Simulation summary

* ZrAl3-type Pd3Tl [I4/mmm], r2SCAN structure: LAK (ρ₀λ)_a, constant mean free path 35.0 ×10⁻¹⁶ Ω m², ρ₀λ product along c (constant mean free path approximation) 36.9 ×10⁻¹⁶ Ω m², ρλ (constant λ, from direction-averaged σ) 35.6 ×10⁻¹⁶ Ω m²
* Hg [P6/mmm], crystal structure from r2SCAN: LAK (remark: the lattice has imaginary phonons at 295 K in one or more functionals) (ρ₀λ)_a, constant mean free path 32.6 ×10⁻¹⁶ Ω m², ρ₀λ product along c (constant mean free path approximation) 50.3 ×10⁻¹⁶ Ω m², ρλ (constant λ, from direction-averaged σ) 36.9 ×10⁻¹⁶ Ω m²
* LuNiSi2 [Cmcm], after r2SCAN structural relaxation, unit cell with a < c < b: DFT (PBEsol) (ρ₀λ)_a, constant mean free path 12.3 ×10⁻¹⁶ Ω m², b-axis ρ₀λ figure of merit in the constant-mean-free-path approximation 18.0 ×10⁻¹⁶ Ω m², ρ₀λ product along c (constant mean free path approximation) 12.2 ×10⁻¹⁶ Ω m², ρλ (constant λ, from direction-averaged σ) 13.7 ×10⁻¹⁶ Ω m²
* L10 CuAu [P4/mmm], crystal structure from r2SCAN: LAK (remark: the lattice has imaginary phonons at 295 K in one or more functionals) (ρ₀λ)_a, constant mean free path 7.40 ×10⁻¹⁶ Ω m², ρ₀λ product along c (constant mean free path approximation) 8.96 ×10⁻¹⁶ Ω m², ρλ (constant λ, from direction-averaged σ) 7.86 ×10⁻¹⁶ Ω m²
* Ti2SnC MAX phase: r2SCAN + SOC (remark: not checked against measurements) (ρ₀λ)_a, constant mean free path 10.4 ×10⁻¹⁶ Ω m², ρ₀λ product along c (constant mean free path approximation) 28.2 ×10⁻¹⁶ Ω m², direction-averaged ρ₀λ product (constant mean free path approximation) 13.2 ×10⁻¹⁶ Ω m²
* HfCuSiAs [P4/nmm], crystal structure from r2SCAN: HSE06 hybrid DFT (ρ₀λ)_a, constant mean free path 23.4 ×10⁻¹⁶ Ω m², ρ₀λ product along c (constant mean free path approximation) 84.5 ×10⁻¹⁶ Ω m², ρλ (constant λ, from direction-averaged σ) 30.8 ×10⁻¹⁶ Ω m²
* C40 NbSi2: RPBE (remark: not checked against measurements) (ρ₀λ)_a, constant mean free path 20.3 ×10⁻¹⁶ Ω m², ρ₀λ product along c (constant mean free path approximation) 19.8 ×10⁻¹⁶ Ω m², direction-averaged ρ₀λ product (constant mean free path approximation) 20.2 ×10⁻¹⁶ Ω m²
* Li2AgSn [F-43m], r2SCAN structure: r2SCAN meta-GGA ρ₀λ figure of merit in the constant-mean-free-path approximation 12.2 ×10⁻¹⁶ Ω m²
* Zr5AgSb3 [P6_3/mcm], crystal structure from r2SCAN: r2SCAN meta-GGA (ρ₀λ)_a, constant mean free path 40.0 ×10⁻¹⁶ Ω m², ρ₀λ product along c (constant mean free path approximation) 15.1 ×10⁻¹⁶ Ω m², ρλ (constant λ, from direction-averaged σ) 25.8 ×10⁻¹⁶ Ω m²
* Ca3Ir4Ge4 [I-43m], r2SCAN structure: LAK ρ₀λ figure of merit in the constant-mean-free-path approximation 30.2 ×10⁻¹⁶ Ω m²
* Li2AuIn [F-43m], r2SCAN structure: DFT (PBEsol) ρ₀λ figure of merit in the constant-mean-free-path approximation 9.85 ×10⁻¹⁶ Ω m²
* LaNiGa2 [Cmmm], after r2SCAN structural relaxation, unit cell with a < c < b: DFT (PBEsol) (ρ₀λ)_a, constant mean free path 10.7 ×10⁻¹⁶ Ω m², b-axis ρ₀λ figure of merit in the constant-mean-free-path approximation 39.2 ×10⁻¹⁶ Ω m², ρ₀λ product along c (constant mean free path approximation) 9.39 ×10⁻¹⁶ Ω m², ρλ (constant λ, from direction-averaged σ) 13.3 ×10⁻¹⁶ Ω m²
* B2 RuGa: RPBE (remark: not checked against measurements) ρ₀λ figure of merit in the constant-mean-free-path approximation 5.90 ×10⁻¹⁶ Ω m²
* Lu2Pd2Pb [P4/mbm], crystal structure from r2SCAN: r2SCAN + SOC (ρ₀λ)_a, constant mean free path 19.8 ×10⁻¹⁶ Ω m², ρ₀λ product along c (constant mean free path approximation) 11.3 ×10⁻¹⁶ Ω m², ρλ (constant λ, from direction-averaged σ) 15.8 ×10⁻¹⁶ Ω m²
* Hf3Au2Al [Fd-3m], r2SCAN structure: HSE06 hybrid DFT ρ₀λ figure of merit in the constant-mean-free-path approximation 31.3 ×10⁻¹⁶ Ω m²
* Zr3Al3C5 [P6_3/mmc], crystal structure from r2SCAN: r2SCAN + SOC (ρ₀λ)_a, constant mean free path 22.4 ×10⁻¹⁶ Ω m², ρ₀λ product along c (constant mean free path approximation) 1430 ×10⁻¹⁶ Ω m², ρλ (constant λ, from direction-averaged σ) 33.3 ×10⁻¹⁶ Ω m²